Simulation summary

- AlGa₂BSb₄ (P3m1): DFT (r2SCAN) DOS near EF (about ±0.2 eV) 0.032 states/eV per atom
- MgYIr2Ga2 (P-3m1), +1% biaxial strain in the (0001) plane: LDA+SOC DOS near EF (about ±0.2 eV) 0.309 states/eV per atom
- ZnAgAuPt (P4mm): DFT (PBEsol) DOS near EF (about ±0.2 eV) 0.265 states/eV per atom, average vF 10.33 10⁵ m/s, isotropic shear modulus μ (Hill approximation) 46.28 GPa, aggregate Young's modulus Y (VRH) 127.0 GPa, C11 247.3 GPa, C12 107.7 GPa
- Ir2Si (P-62m): SG4 DOS near EF (about ±0.2 eV) 0.873 states/eV per atom
- V₃B₄ (Immm), lattice fixed to that of Mo₃B₄: DFT (PBEsol) DOS near EF (about ±0.2 eV) 0.488 states/eV per atom
- Pt₃La (Pm3̄m), lattice fixed to that of LaSn₃: HISS DOS near EF (about ±0.2 eV) 0.309 states/eV per atom
- Co₄AgNb (F4̄3m): optPBE-vdW DOS near EF (about ±0.2 eV) 1.456 states/eV per atom, degree of spin polarisation around EF -59.54 %, isotropic shear modulus μ (Hill approximation) 77.91 GPa, aggregate Young's modulus Y (VRH) 204.1 GPa, C11 269.1 GPa, C12 134.0 GPa
- CaCu2InS4 (I-42m): vdW-DF-cx DOS near EF (about ±0.2 eV) 0.249 states/eV per atom